Calculated properties

* CHCHCHCHCHC adsorbed on Si-terminated tetragonal MoSi2(112): RPBE//rev-vdW-DF2 (remark: the same calculation in rev-vdW-DF2 missed its lab check) formation energy (reference species: CH4(g), H2(g)) 8.11 eV
* nonpolar layered hexagonal AlN in which the layers are held flat and scandium substitutes for 16.7% of the cations by filling neighboring basal layers in sequence, stress-free, Al40Sc8N48 cell: PBEsol a lattice parameter 3.384 Å, c-axis lattice constant 4.180 Å
* β-ZrF4(100) slab, ligand transfer F* + AlCl(CH3)2 → Cl* + AlF(CH3)2, which hands Cl to a top Zr atom (originally bonded to 6 F), 1.54 nm² cell: ωB97M-V//r²SCAN+rVV10 (remark: r2SCAN+rVV10 missed its lab check on barriers; a higher saddle may lie on the way; a lower path may exist) activation energy from the adsorbed state 0.28 eV, E_TS relative to the separated reactants -1.46 eV, barrier for the reverse step, starting from the adsorbed products 0.22 eV, largest cumulative energy rise from any state to a later one on the reaction and desorption pathway 1.80 eV
* aqueous-phase conversion of [Ni(C6H5O2)(H2O)4]⁺ to [Ni(C6H4O2)(H2O)4] with release of H⁺, ligand, in any protonation state: catecholate: ωB97M-V/C-PCM//B3LYP-D4 with no outer waters and a literature proton hydration energy (remark: the same calculation in ωB97M-V/SMD missed its lab check; a structure keeps a stray imaginary mode) −log K_a at 25 °C 5.4
* amorphous InGaZnO4, In atom (neighbours O at 2.06, 2.09, 2.11, 2.17 and 2.18 Å; nearest metal Ga at 2.91 Å; 2.55 Å from the defect) at interstitial H (charge +1; as a hydroxyl; nearest metals In at 2.6 Å, In at 2.6 Å, In at 2.8 Å, Ga at 3.3 Å and In at 3.3 Å): LAK ΔSCF on r²SCAN geometries (remark: not checked against measurements; a learned potential made the glass; without the cell's charged background, about 0.2 eV higher per unit of positive charge) In 3d core-level shift (CLS) from the mean In binding energy in the pristine film 0.09 eV
* bare α-Al2O3(0001), surface Al atom (bonded to 3 O, and to F of the adsorbate; 0.3 Å above the adsorbate-free surface's top heavy atom) beside reacted WF6 (split into F4W (on Al and O) and 2 × F (on Al)), coverage 0.73 per nm²: r²SCAN ΔSCF on r²SCAN+rVV10 geometries (remark: its lab check passed, but had no case like this; its calibration, in a metal, may not carry over; other products may be lower) Al 2p3/2 core-level binding energy (CLBE, from the surface's pre-adsorption vacuum level, aligned to one measured peak) 79.21 eV
* the gas-phase protolysis Rh(CH2CHCH2)3 + HI → Rh(CH2CHCH2)2I + CH3CHCH2: transition-state theory with Eckart tunneling on r²SCAN-D4//ωB97X-D3(BJ) (remark: the same calculation in ωB97M-V missed its lab check on rates) log10 of the high-pressure-limit rate constant (cm³ molecule⁻¹ s⁻¹) at 100 °C -15.2, log10 of the high-pressure-limit rate constant (cm³ molecule⁻¹ s⁻¹) at 200 °C -14.9, log10 of the high-pressure-limit rate constant (cm³ molecule⁻¹ s⁻¹) at 300 °C -14.7, log10 of the high-pressure-limit rate constant (cm³ molecule⁻¹ s⁻¹) at 400 °C -14.6
* Mg/Si co-doped rocksalt GaN with 25% Mg and 25% Si on the cation sites, stress-free, one quasi-random Ga24Mg12Si12N48 cell: HSE06 on r²SCAN+rVV10 geometries (remark: not checked against measurements) ΔE_v relative to wurtzite (anion alignment) -0.19 eV, ΔE_c relative to wurtzite (anion-aligned) -0.26 eV
* e + RuF(CO)4 → F + Ru(CO)4+ + 2e (dissociative ionization, gas phase): r²SCAN-D4//ωB97X-D3(BJ) (remark: not checked against measurements) 0 K thermochemical limit for the reaction 11.31 eV
* Si, nickel at a substitutional site, net spin 1 μB at charge +1 and 0 μB at charge 0: HSE06 (remark: the spin is unsure) generalized coordinate change ΔQ, charge states +1/0 1.92 amu^½ Å, max. atomic displacement, +1/0 0.12 Å
* (110) facet of CoSi2, Co/Si-terminated, with adsorbed SiF, 1.21 nm² cell: r²SCAN+rVV10//rev-vdW-DF2 (remark: not checked against measurements; at best metastable in rev-vdW-DF2) adlayer formation energy per adsorbate at 12.4 nm⁻², from HF(g), SiH4(g) and H2(g) -1.61 eV
* amorphous Si36N22C28H54 (SiCN:H, [H] = 39 at.%), reaction Si-C + H2S → Si-SH + H-C of one molecule with one Si-C bond, at one 1.89 Å bond picked for a low transition state and for a low product, with the attacked Si bonded to 1 H, 1 N and 2 C, and the leaving C to 1 H and 3 Si at angles of 90°, 110° and 146° to the bond: rev-vdW-DF2 on r²SCAN+rVV10 geometries (remark: not checked against measurements; the glass is a bond-switching model) relative energy ΔE of the reactant complex (free gas + empty glass = 0) -0.47 eV
* Cu in Fm-3m, No. 225, under a constant hydrostatic pressure of 8 GPa, in tension along [111], other stresses relaxed, stress and strain counted from the hydrostatic state: PBEsol (remark: past the first instability in r2SCAN) tensile Cauchy stress σ at a strain of 12.5% 25.7 GPa, tensile Cauchy stress σ at a strain of 15% 28.4 GPa, tensile Cauchy stress σ at a strain of 17.5% 30.5 GPa, tensile Cauchy stress σ at a strain of 20% 31.9 GPa, tensile Cauchy stress σ at a strain of 22.5% 32.8 GPa, tensile Cauchy stress σ at a strain of 25% 33.2 GPa
* MgO, complex formed by boron at the magnesium position and fluorine at the oxygen position, charge +1, Cs symmetry, local vibrational mode: the 3rd highest of 3: RPBE at r²SCAN's lattice (remark: its lab check passed, but had no case like this) harmonic wavenumber ν̃ 764 cm-1
* I scission step SiIOC(CH3)(CHC(CH3)(O))* → SiOC(CH3)(CHC(CH3)(O))* + I* on the Si termination of NiSi2(111): harmonic transition-state theory on optB88-vdW//rev-vdW-DF2 (remark: the same calculation in rev-vdW-DF2 missed its lab check on barriers; close to its periodic image, so may depend on the cell's size) base-10 logarithm of the forward reaction rate constant in s⁻¹ at 200 °C 9.8, base-10 logarithm of the forward reaction rate constant in s⁻¹ at 300 °C 10.3, base-10 logarithm of the forward reaction rate constant in s⁻¹ at 400 °C 10.6, log10(k_rev/s⁻¹) at 300 °C, per site at unit coverages 9.3
* amorphous SiO2 surface with an OH density of 4.1 nm⁻², reaction O-[C3H9Si]* + Ru(EtCp)2 → O-Ru(EtCp)* + [C3H9Si]EtCp (Ru(EtCp)2 = bis(ethylcyclopentadienyl)ruthenium) at a full inhibitor layer of hexamethyldisilazane (bound by SiMe3(NHSiMe3) + H* → SiC3H9* + SiC3H11N; 2.8 per nm²), 1.45 nm² cell: r²SCAN+rVV10 (remark: not checked against measurements; from a constrained structure, not a true saddle; one patch of a glass that a learned potential made; the slab has a lower form) apparent activation energy relative to the separated reactants 3.55 eV, activation barrier from the adsorbed state 4.16 eV
* GaP, oxygen at the phosphorus position, in its lowest form at each charge: DD-r²SCAN (remark: not checked against measurements) Ω_rel at q = 0 -12.4 Å3, slope of the defect formation energy versus biaxial strain in the (001) plane (tensile positive) for charge state 0 80 meV/%, strain derivative of the defect formation energy for uniaxial stress along [110] (tensile strain positive), charge state 0, minimum over defect orientations 0 meV/%, strain derivative of the defect formation energy for uniaxial stress along [110] (tensile strain positive), charge state 0, maximum over defect orientations 79 meV/%
* otherwise H-covered 4H-SiC(0001) with bilayer steps, reaction Br* + H* → HBr(g) (recombinative desorption) at two neighbouring atoms of a step's edge (C-Br and C-H), 2.62 nm² cell: rev-vdW-DF2//r²SCAN+rVV10 (remark: r2SCAN+rVV10 missed its lab check on barriers; a spin crossing wasn't calculated; no saddle was found) forward reaction barrier, E_a,fwd 3.24 eV
* gas-phase protolysis MoO2Cl2 + HN(CH3)2 → MoO2(N(CH3)2)Cl + HCl: transition-state theory with Eckart tunneling on r²SCAN-D4//ωB97X-D3(BJ) (remark: the same calculation in ωB97M-V missed its lab check on rates) log10 of the high-pressure-limit rate constant (cm³ molecule⁻¹ s⁻¹) at 100 °C -18.4, log10 of the high-pressure-limit rate constant (cm³ molecule⁻¹ s⁻¹) at 200 °C -17.6, log10 of the high-pressure-limit rate constant (cm³ molecule⁻¹ s⁻¹) at 300 °C -17.0, log10 of the high-pressure-limit rate constant (cm³ molecule⁻¹ s⁻¹) at 400 °C -16.6
* m-HfO2, complex formed by hydrogen in an interstitial position and hydrogen in an interstitial position, net spin 1 μB at charge -1 and 0 μB at charge -2, in a metastable form at charge -2: HSE06 (remark: one charge is never the lowest (negative U); the pair isn't bound at some charges; the host also self-traps holes; such energies were too low in their lab check) vertical optical emission energy, defect to valence band, charge -2 before capture 1.30 eV
* substitutional Ga at a site 2.4 Å below the Al(111) surface: r²SCAN+rVV10 on rescaled rev-vdW-DF2 geometries (remark: the same calculation in rev-vdW-DF2 missed its lab check on pure metals) substitution energy of Ga for Al (Ga referenced to gas-phase GaH3 minus 3/2 H2, Al to solid Al) -1.39 eV, impurity segregation energy, E(this site) − E(same site type 4.7 Å deep) -0.02 eV
* amorphous mixed oxide of indium, gallium and zinc in the atomic proportions 5:1:6, In atom (bonded to 5 O; to 4 O without the defect; 2.61 Å from the defect) at interstitial H (charge -1; as a hydroxyl; nearest metals Zn at 2.3 Å, Zn at 2.3 Å, Zn at 2.5 Å, In at 2.6 Å and Ga at 2.7 Å): HSE06 on r²SCAN geometries (remark: such values missed their lab check, which had only other elements; a learned potential made the glass; it may ionize in a larger cell; metals trap two of the electrons, and in HSE06 such forms are almost never as stable as charge +1; includes a lasting rearrangement of the glass; the sign means little, as η is near 1) C_Q(¹¹⁵In) 174 MHz
* transition state for the gas-phase addition reaction MoOF4 + NH3 → Mo(NH2)(OH)F4, singlet path: ωB97X-V unsigned imaginary frequency ν_i 1114 cm-1, q_Hirshfeld (first reactant fragment) -0.07 e
* non-crystalline In-Zn oxide of metal composition In:Zn = 2:1, O atom (bonded to 3 In; 1.90 Å from the defect) at interstitial H (charge -1; as a hydroxyl; nearest metals In at 2.5 Å, In at 2.8 Å, In at 2.8 Å, In at 3.1 Å and In at 3.4 Å): HSE06 on r²SCAN geometries (remark: such values missed their lab check; a learned potential made the glass; metals trap two of the electrons, and in HSE06 such forms are almost never as stable as charge +1; includes a lasting rearrangement of the glass) ¹⁷O quadrupole coupling C_Q (eQV_zz/h) 4.19 MHz